- WMo2VS8 (P3m1), +2% [11-20] uniaxial strain: PBE+D3(BJ) average Poisson strain -0.368 %
- TiRu2In (P4/mmm): optB86b-vdW density of states within about 0.2 eV of the Fermi energy 0.713 states/eV per atom, avg. Fermi velocity vF 3.119 10⁵ m/s